First-principles data

Formula, System, Method, Remark, Minimum energy thermochemically required for the reaction at 0 K [eV]
gas-phase dissociative ionization e⁻ + MgCp(vinyl) → Mg(vinyl) + Cp⁺ + 2 e⁻, -, B2GP-PLYP-D3(BJ)//ωB97X-D3(BJ), not checked against measurements, 11.83
gas-phase dissociative ionization e⁻ + InMe3(NHMe2) → InMe2(NHMe2) + CH3⁺ + 2 e⁻, -, CCSD(T)//ωB97X-D3(BJ), not checked against measurements, 12.67
gas-phase dissociative ionization e⁻ + CrCpF → CrCp⁺ + F + 2 e⁻, -, CCSD(T)//ωB97X-D3(BJ), not checked against measurements, 12.06
gas-phase ion-pair formation e⁻ + CoCp(PF3) → CoCp⁺ + PF3⁻ + e⁻, -, B2GP-PLYP-D3(BJ)//ωB97X-D3(BJ), not checked against measurements, 9.42
gas-phase dissociative ionization e⁻ + Mn(iPr-amd)2 → Mn(iPr-amd)⁺ + iPr-amd + 2 e⁻, "iPr-amd: N,N'-diisopropylacetamidinato", r2SCAN-D4//ωB97X-D3(BJ), not checked against measurements, 9.72
"dissociative electron ionization of gas-phase NbCl5(thf) in which the charge goes to the released oxolane, with neutral NbCl5 and 2 outgoing electrons", thf: tetrahydrofuran, ωB97M-V//ωB97X-D3(BJ), not checked against measurements, 10.23
gas-phase dissociative ionization e⁻ + Hf(iPr)Cl3 → Hf(iPr)Cl2⁺ (rearranged) + Cl + 2 e⁻, -, CCSD(T)//ωB97X-D3(BJ), not checked against measurements, 12.03
gas-phase dissociative electron attachment e⁻ + TeMe(NiPr2) → Te(NiPr2)⁻ + CH3, -, ωB97M-V//ωB97X-D3(BJ), not checked against measurements, 0.54
gas-phase dissociative ionization e⁻ + SbCl3(NHMe2) → SbCl3 + HNMe2⁺ + 2 e⁻, -, CCSD(T)//ωB97X-D3(BJ), not checked against measurements, 8.91
gas-phase ion-pair formation e⁻ + MnCp(CO)(NH3) → MnCp(CO)⁻ + NH3⁺ + e⁻, -, ωB97M-V//ωB97X-D3(BJ), not checked against measurements; a ground state's spin is unsure; spin-contaminated, 10.15
the gas-phase dissociative ionization e⁻ + CoCp(NMe3) → CoCp + NMe3⁺ + 2 e⁻, -, r2SCAN-D4//ωB97X-D3(BJ), not checked against measurements, 9.05
gas-phase dissociative ionization e⁻ + NbF4(NHtBu) → NbF4⁺ + NHtBu + 2 e⁻, -, ωB97M-V//ωB97X-D3(BJ), not checked against measurements, 11.52
gas-phase dissociative ionization e⁻ + MoCpCl(CO) → MoCpCl⁺ + CO + 2 e⁻, -, CCSD(T)//ωB97X-D3(BJ), not checked against measurements; some of this molecule's thresholds have a large triples correction, 7.96
gas-phase dissociative ionization e⁻ + Si(OH)2(OEt)2 → Si(OH)(OEt)2 + OH⁺ + 2 e⁻, -, CCSD(T)//ωB97X-D3(BJ), not checked against measurements, 18.87
gas-phase dissociative ionization e⁻ + VH(OEt)3 → V(OEt)3⁺ + H + 2 e⁻, -, B2GP-PLYP-D3(BJ)//ωB97X-D3(BJ), not checked against measurements, 8.31
the gas-phase dissociative electron attachment e⁻ + WF6(thf) → WF5(thf)⁻ + F, thf: tetrahydrofuran, r2SCAN-D4//ωB97X-D3(BJ), not checked against measurements, 2.95
the gas-phase dissociative ionization e⁻ + As(NEt2)2(OH) → As(NEt2)(OH) + NEt2⁺ (rearranged) + 2 e⁻, -, ωB97M-V//ωB97X-D3(BJ), not checked against measurements, 7.61
the gas-phase dissociative ionization e⁻ + MgCp(CF3) → MgCp + CF3⁺ + 2 e⁻, -, PBE0-D3(BJ)//ωB97X-D3(BJ), not checked against measurements, 11.83
gas-phase dissociative electron attachment e⁻ + Rh(EtCp) → Rh⁻ + EtCp, -, CCSD(T)//ωB97X-D3(BJ), not checked against measurements; an atom's spin-orbit lowering may be too small, 2.15
gas-phase dissociative ionization e⁻ + SeH(NHtBu) → SeH + NHtBu⁺ (rearranged) + 2 e⁻, -, B2GP-PLYP-D3(BJ)//ωB97X-D3(BJ), not checked against measurements, 7.13
gas-phase ion-pair formation e⁻ + Si(OMe)3(Me-amd) → Si(OMe)2(Me-amd)⁺ + OCH3⁻ + e⁻, "Me-amd: N,N'-dimethylacetamidinato", PBE0-D3(BJ)//ωB97X-D3(BJ), not checked against measurements, 7.37
gas-phase DEA reaction LaCl2(NiPr2) + e⁻ → LaCl(NiPr2)⁻ + Cl, -, r2SCAN-D4//ωB97X-D3(BJ), not checked against measurements, 4.56
"allyl-cation-forming dissociative ionization of gas-phase Sn(allyl)Cl3, e⁻ + Sn(allyl)Cl3 → SnCl3 + [C3H5]⁺ + 2 e⁻", -, CCSD(T)//ωB97X-D3(BJ), not checked against measurements, 10.43
gas-phase ion-pair formation e⁻ + SeH(hmds) → SeH⁻ + hmds⁺ (rearranged) + e⁻, hmds: bis(trimethylsilyl)amido, r2SCAN-D4//ωB97X-D3(BJ), not checked against measurements, 6.00